## YTeCl [Pmmn]
hybrid DFT (HSE06) results
theoretical band gap: 1.9 eV